r²SCAN+rVV10 run on La6As3TeSe2 [C2/m, #12] finished: modulus of rigidity (G) = 39.6 GPa, Young's modulus = 100 GPa, Poisson's ratio = 0.26, ρ = 6.26 g/cc, K = 70.5 GPa, A^U = 1.6
r²SCAN+U run on Ca2FePtO6 [C2/m, #12] finished: modulus of rigidity (G) = 54.6 GPa, Young's modulus = 148 GPa, Poisson's ratio = 0.36, ρ = 6.18 g/cc, K = 171 GPa, A^U = 1.1
r2SCAN meta-GGA run on WFe5 [P4/mmm, #123] finished: modulus of rigidity (G) = 69.4 GPa, Young's modulus = 186 GPa, Poisson's ratio = 0.34, ρ = 10.5 g/cc, K = 194 GPa, A^U = 1.1
r2SCAN meta-GGA run on Ca2SF2 [P-3m1] finished: modulus of rigidity (G) = 43.0 GPa, Young's modulus = 108 GPa, Poisson's ratio = 0.25, ρ = 2.89 g/cc, K = 72.5 GPa, A^U = 0.13
r2SCAN meta-GGA run on Pd2CuAgAu4 [P4/mmm] finished: modulus of rigidity (G) = 32.2 GPa, Young's modulus = 90.2 GPa, Poisson's ratio = 0.40, ρ = 15.1 g/cc, K = 153 GPa, A^U = 2.0
r²SCAN+rVV10 run on HgZnSe2 [Pmn21] finished: modulus of rigidity (G) = 19.5 GPa, Young's modulus = 52.8 GPa, Poisson's ratio = 0.35, ρ = 6.92 g/cc, K = 58.8 GPa, A^U = 1.2
r2SCAN meta-GGA run on ZrW6Mo [P4/mmm, #123] finished: modulus of rigidity (G) = 122 GPa, Young's modulus = 319 GPa, Poisson's ratio = 0.31, ρ = 16.3 g/cc, K = 273 GPa, A^U = 0.09
r2SCAN meta-GGA run on ZrTiIr [Imma] finished: modulus of rigidity (G) = 82.8 GPa, Young's modulus = 216 GPa, Poisson's ratio = 0.31, ρ = 10.5 g/cc, K = 182 GPa, A^U = 0.50
r2SCAN meta-GGA run on LaInGaSn [Pmmm, #47] finished: modulus of rigidity (G) = 31.9 GPa, Young's modulus = 81.1 GPa, Poisson's ratio = 0.27, ρ = 7.17 g/cc, K = 59.0 GPa, A^U = 0.13
r²SCAN+rVV10 run on Ba2PtIn [Cm] finished: modulus of rigidity (G) = 5.5 GPa, Young's modulus = 14.9 GPa, Poisson's ratio = 0.36, ρ = 5.96 g/cc, K = 12.1 GPa, A^U = 6.6
r2SCAN meta-GGA run on GaSnF5 [Immm, #71] finished: modulus of rigidity (G) = 21.3 GPa, Young's modulus = 58.7 GPa, Poisson's ratio = 0.38, ρ = 4.28 g/cc, K = 76.7 GPa, A^U = 13
r2SCAN meta-GGA run on Sc6BiSb2Se3 [C2/m, #12] finished: modulus of rigidity (G) = 46.2 GPa, Young's modulus = 115 GPa, Poisson's ratio = 0.25, ρ = 5.75 g/cc, K = 75.2 GPa, A^U = 0.73
r2SCAN meta-GGA run on Cu2MnSiSe4 [I-42m, #121] finished: modulus of rigidity (G) = 25.5 GPa, Young's modulus = 67.9 GPa, Poisson's ratio = 0.33, ρ = 5.04 g/cc, K = 68.0 GPa, A^U = 0.79
r2SCAN meta-GGA run on MgCd3O4 [Cmmm] finished: modulus of rigidity (G) = 61.6 GPa, Young's modulus = 163 GPa, Poisson's ratio = 0.32, ρ = 7.24 g/cc, K = 151 GPa, A^U = 0.03
r2SCAN meta-GGA run on ZnBeSe2 [Cm, #8] finished: modulus of rigidity (G) = 39.3 GPa, Young's modulus = 99.6 GPa, Poisson's ratio = 0.27, ρ = 4.84 g/cc, K = 71.2 GPa, A^U = 0.18
r²SCAN+rVV10 run on Sr4SbNTe [Cmcm] finished: modulus of rigidity (G) = 28.3 GPa, Young's modulus = 69.7 GPa, Poisson's ratio = 0.23, ρ = 4.71 g/cc, K = 43.6 GPa, A^U = 0.33
r2SCAN meta-GGA run on Ti2IrAu [P4/mmm, #123] finished: modulus of rigidity (G) = 66.9 GPa, Young's modulus = 179 GPa, Poisson's ratio = 0.34, ρ = 12.7 g/cc, K = 186 GPa, A^U = 0.82
r2SCAN meta-GGA run on IrGa2Ge [Cmcm, #63] finished: modulus of rigidity (G) = 45.1 GPa, Young's modulus = 121 GPa, Poisson's ratio = 0.34, ρ = 10.3 g/cc, K = 124 GPa, A^U = 2.0
r²SCAN+rVV10 run on C11H12O2S2 [P21] finished: modulus of rigidity (G) = 3.7 GPa, Young's modulus = 10.0 GPa, Poisson's ratio = 0.35, ρ = 1.50 g/cc, K = 10.1 GPa, A^U = 5.9
r2SCAN meta-GGA run on V4AuZnC2 [P-6m2, #187] finished: modulus of rigidity (G) = 105 GPa, Young's modulus = 266 GPa, Poisson's ratio = 0.26, ρ = 8.42 g/cc, K = 187 GPa, A^U = 0.13
r2SCAN meta-GGA run on LaB2O4Cl [P-1, #2] finished: modulus of rigidity (G) = 36.7 GPa, Young's modulus = 95.3 GPa, Poisson's ratio = 0.30, ρ = 3.98 g/cc, K = 72.4 GPa, A^U = 3.1
r2SCAN meta-GGA run on YVMnSi2 [I-4m2] finished: modulus of rigidity (G) = 61.0 GPa, Young's modulus = 153 GPa, Poisson's ratio = 0.25, ρ = 4.95 g/cc, K = 102 GPa, A^U = 1.3
r²SCAN+U run on ZnMnSi2O6 [C2/c, #15] finished: modulus of rigidity (G) = 55.4 GPa, Young's modulus = 140 GPa, Poisson's ratio = 0.26, ρ = 3.92 g/cc, K = 87.3 GPa, A^U = 0.91
r2SCAN meta-GGA run on La3SnSi [Cmmm, #65] finished: modulus of rigidity (G) = 30.2 GPa, Young's modulus = 76.2 GPa, Poisson's ratio = 0.26, ρ = 5.99 g/cc, K = 52.7 GPa, A^U = 0.28